An O atom (bonded to 1 In and 2 Ga; 3.70 Å from the defect) at an O vacancy (charge +2; the missing O was bonded to 3 In; nearest metals In at 2.3 Å, In at 2.5 Å, In at 2.7 Å, In at 3.2 Å and Ga at 3.5 Å) in a-InGaZnO₄ (cooling rate 270 K/ps) was studied in HSE06 on r²SCAN geometries (remark: such values missed their lab check; a learned potential made the glass), where its C_Q (e²qQ/h) of ¹⁷O equals 5.43 MHz.